Computed values

Sc3NiZn2 (P4/mmm), (110) surface, thickness t = 9.1 Å; LDA (remark: doubtful: it includes the strain energy of another functional's geometry); surface energy: 1.52 J/m^2
YZrBi (P4/nmm), (100) surface, thickness t = 6.5 Å; MACE-MPA-0 (machine-learned potential); surface energy: 1.06 J/m^2
ScHfSn (P4/nmm), (100) surface, thickness t = 8.4 Å; r2SCAN+SOC (remark: doubtful: it includes the strain energy of another functional's geometry); surface energy: 1.65 J/m^2
Mg2Cd2S3Se (Cm), (010) surface, thickness t = 6.2 Å; LDA (remark: doubtful: it includes the strain energy of another functional's geometry); surface energy: 0.58 J/m^2
Mg2Y3 (P4/mmm), (110) surface, 10.4 Å film; PET-MAD-S 1.6 (machine-learned potential); surface energy: 0.98 J/m^2
Ni3AuZn2 (P4/mmm), (110) surface, thickness t = 7.9 Å; AM05 (remark: doubtful: it includes the strain energy of another functional's geometry); surface energy: 2.12 J/m^2
Zr5Ru4Ni (P4/mmm), (110) surface, 6.8 Å film; GGA-PBEsol; surface energy: 2.16 J/m^2
CeRuSn (C2/m), (001) surface, 9.6 Å film; r²SCAN; surface energy: 1.19 J/m^2
Ca3Ag2F8 (P2/m), (001) surface, thickness t = 9.6 Å; SevenNet-0 (machine-learned potential); surface energy: 0.26 J/m^2
Ti2Ru3Ni2Al3 (C2/m), (100) surface, thickness t = 11.9 Å; GGA-PBEsol; surface energy: 2.47 J/m^2
MgHg2S3 (Imm2), (010) surface, thickness t = 6.1 Å; GGA-PBEsol; surface energy: 0.29 J/m^2
Mg4Co (C2/c), (001) surface, thickness t = 11.7 Å; LDA (remark: doubtful: it includes the strain energy of another functional's geometry); surface energy: 1.04 J/m^2
HgZnTe2 (I-42d), (110) surface, thickness t = 13.4 Å; r²SCAN; surface energy: 0.23 J/m^2
Co5Se8 (F-43m), (001) surface, thickness t = 14.5 Å; LDA (remark: doubtful: it includes the strain energy of another functional's geometry); surface energy: 0.54 J/m^2
Cd5STe4 (Cm), (010) surface, 4.5 Å film; r2SCAN+D4 (remark: doubtful: it includes the strain energy of another functional's geometry); surface energy: 0.31 J/m^2
Nb2WMo6 (C2/m), (100) surface, thickness t = 18.2 Å; r²SCAN; surface energy: 3.24 J/m^2
ScFe6Ge6 (P6/mmm), (10-11) surface, thickness t = 7.5 Å; r²SCAN (remark: not the ground state); surface energy: 1.43 J/m^2
Nb2TiVO8 (Cmmm), (100) surface, thickness t = 9.9 Å; CHGNet 0.3.0 (machine-learned potential); surface energy: 0.71 J/m^2
Mg3TiNi4 (P4/mmm), (110) surface, 10.5 Å film; HSE06 (remark: doubtful: it includes the strain energy of another functional's geometry); surface energy: 1.46 J/m^2
Pd5Ni7 (C2/m), (100) surface, thickness t = 11.7 Å; r²SCAN; surface energy: 1.72 J/m^2
Sr2AsCl (R-3m), (11-20) surface, thickness t = 4.5 Å; GGA-PBEsol; surface energy: 0.62 J/m^2
Mg2PtPd3 (Cmmm), (100) surface, thickness t = 6.0 Å; r²SCAN; surface energy: 1.62 J/m^2
ScPdAg (Cmcm), (001) surface, 10.7 Å film; r²SCAN; surface energy: 1.42 J/m^2
Pd8Al2Sb (C2/m), (100) surface, 13.2 Å film; GGA-PBEsol; surface energy: 1.78 J/m^2
Ti3Mo2 (R-3m), (0001) surface, thickness t = 18.3 Å; MACE-MPA-0 (machine-learned potential); surface energy: 2.11 J/m^2
Y2SSeH2 (P-3m1), (11-20) surface, 5.6 Å film; PET-OMAD-S (machine-learned potential); surface energy: 1.25 J/m^2
Sc2AsSb (P4/mmm), (110) surface, thickness t = 16.9 Å; WC (remark: doubtful: it includes the strain energy of another functional's geometry); surface energy: 0.64 J/m^2
KGeF3 (P2_1/m), (100) surface, thickness t = 13.5 Å; r²SCAN; surface energy: 0.18 J/m^2
La3RhAl3Ge2 (P-62m), (10-10) surface, thickness t = 6.2 Å; r²SCAN; surface energy: 1.03 J/m^2
In4AsSb3 (C2/m), (010) surface, 8.3 Å film; GGA-PBEsol; surface energy: 0.50 J/m^2
Sc4PtCu2Al (R-3m), (11-20) surface, thickness t = 11.5 Å; HISS (remark: doubtful: it includes the strain energy of another functional's geometry); surface energy: 1.42 J/m^2
RuN2 (Pnnm), (001) surface, 4.0 Å film; HSE06; surface energy: 1.67 J/m^2